DFT results

compound  system  theory  remark  initial-state Ga 1s binding-energy shift (relative to its element's mean in the defect-free film) [eV]  initial-state Ga 1s binding-energy shift (relative to the same atom without the defect) [eV]
non-crystalline Ga-Zn oxide of metal composition Ga:Zn = 2:1  Ga atom (bonded to 4 O; 3.91 Å from the defect) at an O vacancy holding one H (charge +1; as H on metal; the missing O was bonded to 2 Ga and 1 Zn; nearest metals Ga at 1.9 Å, Zn at 2.0 Å, Ga at 2.5 Å, Ga at 2.5 Å and Zn at 3.5 Å)  r2SCAN meta-GGA  not checked against measurements; a learned potential made the glass; includes a lasting rearrangement of the glass; without the cell's charged background, about 0.2 eV higher per unit of positive charge; with the core hole its sign may differ  -0.05  0.11